Calculated properties

1. amorphous HfO2 surface bearing 6.7 OH groups per nm², reaction O-H* + InMe3 → O-InMe2* + CH4 (InMe3 = trimethylindium) at a full inhibitor layer of aniline (bound by aniline + OH* → C6H6N* + H2O; 4.2 per nm²), at a gas pressure of 10 Pa, in a 1.19 nm² simulation cell: transition-state theory on rev-vdW-DF2//r2SCAN+rVV10 (remark: not checked against measurements; one patch of a glass that a learned potential made; with estimated vibrations) log10 of net reaction events per site per second at 150 °C, disregarding competing reactions -14.7, log10 of net reaction events per site per second at 250 °C, disregarding competing reactions -12.5, log10 of net reaction events per site per second at 350 °C, disregarding competing reactions -11.0
2. bare TiN(100), bis(ethylcyclopentadienyl)ruthenium adsorbed on a full inhibitor layer of CF3C2H4SH (bound by CF3C2H4SH → C3H4SF3* + ½ H2; 5.6 per nm²), 1.78 nm² cell, gas at 10 Pa: transition-state theory on optB88-vdW//r2SCAN+rVV10 (remark: not checked against measurements; with estimated vibrations) log10 θeq of the intact molecule at 250 °C, neglecting reactions -6.2
3. W(110) with a (2×1) overlayer of 0.5 ML O in threefold hollow sites, reaction MoCl5 → MoCl4* + Cl* at a full inhibitor layer of butanethiol (bound by BuSH → C4H9S* + ½ H2; 5.3 per nm²), 1.70 nm² supercell: r2SCAN+rVV10 (remark: not checked against measurements; a higher saddle may lie on the way; an inhibitor lifts off the surface, over an unknown barrier; an unconfirmed saddle; includes a rearrangement of the surface; the inhibitors move aside, over an unknown barrier) ETS − E(separated reactants) 0.61 eV
4. amorphous SiO2 surface bearing 4.1 OH groups per nm², reaction O-H* + NiCp2 → O-Ni(C5H5)* + CpH (NiCp2 = bis(cyclopentadienyl)nickel), 1.45 nm² supercell: HSE06-D3(BJ)//r2SCAN+rVV10 (remark: r2SCAN+rVV10 missed its lab check on barriers; one patch of a glass that a learned potential made; the adsorbed and transition states count from slightly different forms of the surface; the reference surface relaxed to a lower form; the slab has a lower form) reaction barrier from the adsorbed state 1.08 eV
5. bare Cu(111), reaction HfCp(OMe)3 → Hf(OMe)3* + C5H5* (HfCp(OMe)3 = (cyclopentadienyl)trimethoxohafnium) at a full inhibitor layer of aniline (bound by aniline → C6H6N* + ½ H2; 5.4 per nm²), less one molecule per cell,, 1.48 nm² cell, gas at 10 Pa: transition-state theory on r2SCAN+rVV10 (remark: not checked against measurements; from a constrained structure, not a true saddle; the product can fall back, so it assumes a further step that takes 1 s; the top may be a constrained point on the way into the layer; with estimated vibrations) log10 of net reaction events per site per second at 150 °C, disregarding competing reactions -20.6, log10 of net reaction events per site per second at 250 °C, disregarding competing reactions -19.3, log10 of net reaction events per site per second at 350 °C, disregarding competing reactions -18.3
6. bare Ru(0001), RuO4 adsorbed on a full inhibitor layer of butanoic acid (bound by nPrCOOH → C4H7O2* + ½ H2; 6.3 per nm²), 1.57 nm² cell: optB88-vdW//r2SCAN+rVV10 (remark: not checked against measurements; it binds more strongly between the inhibitors; the adsorbed precursor is ionized, so this holds only at about one per cell) adsorption energy of the intact molecule, negative when bound -0.86 eV